DFT results

reaction Si(CH3)2(N(C(CH3)(NCH3))(CH3))* → Me-amd* + Si(CH3)2* on Ru(0001), Me-amd: N,N'-dimethylacetamidinate
functional: RPBE//rev-vdW-DF2
remark: not checked against measurements
reaction energy relative to isolated adsorbed species, without coadsorbate interactions: -0.52 eV

Langmuir-Hinshelwood step O* + C5H5* → OH* + cyclo[CCHCHCHCH]* on the (111) facet of Rh
functional: RPBE//rev-vdW-DF2
remark: not checked against measurements
reaction energy relative to isolated adsorbed species, without coadsorbate interactions: 1.04 eV

CH₃C(CH₂)NH₂(ads) → CH₃C(CH₂)NH(ads) + H(ads) on Si-terminated NiSi₂(111)
functional: optB88-vdW//rev-vdW-DF2
remark: not checked against measurements
reaction energy relative to isolated adsorbed species, without coadsorbate interactions: -0.38 eV

hydroxylated m-ZrO₂(1̄11) with 4.5 × 10¹⁴ bridging OH/cm², reaction C6H11* + H2O → C6H12O + H* at a full inhibitor layer of 3-hexyne (bound by hexyne + H* → C6H11*; 3.0 per nm²), 1.33 nm² supercell
functional: r2SCAN+rVV10
remark: this method missed its lab check on layers' densities and losses
energy change of reaction from isolated reactants to adsorbed products: -0.30 eV
net reaction energy with reactants and products at infinite separation: 0.53 eV
byproduct desorption energy, E_des: 0.82 eV

Al(C₂H₅)₃Cl + RhCl₂ → Al(C₂H₅)₂Cl + Rh(C₂H₅)Cl₂ reaction with all species adsorbed on Al/Rh-terminated RhAl(110)
functional: RPBE//rev-vdW-DF2
remark: this method puts whole depositions too far uphill
reaction energy relative to isolated adsorbed species, without coadsorbate interactions: -0.57 eV

CHNH₂* → CNH₂* + H* on Mo(110)
functional: r2SCAN+rVV10//rev-vdW-DF2
remark: not checked against measurements
reaction energy relative to isolated adsorbed species, without coadsorbate interactions: -0.61 eV

vitreous MgSiO₃, reaction Si-O + NH3 → Si-NH2 + H-O of one molecule with one Si-O bond, averaged over 3 representative bonds
functional: PBE0-D3(BJ) on r2SCAN+rVV10 geometries
remark: the same calculation in r2SCAN+rVV10 missed its lab check on reaction energies; a learned potential made the glass; the search is unsure in glasses with a metal; at some sites the attacked bond doesn't fully break; includes a settling of the glass itself; at some sites it includes a settling of the glass itself
net reaction energy E_rxn (reference: molecule in vacuum and empty glass matrix, negative values favorable): 1.49 eV

amorphous WO₃ with an OH density of 4.1 nm⁻², as a model of native W oxide, reaction Ru(dmbd)(CO)3 → C9H9O3Ru* + H* (by C-H scission; Ru(dmbd)(CO)3 = tricarbonyl(2,3-dimethylbutadiene)ruthenium), 1.46 nm² supercell
functional: optB88-vdW//r2SCAN+rVV10
remark: not checked against measurements; one patch of a glass that a learned potential made
energy change of reaction from isolated reactants to adsorbed products: 0.62 eV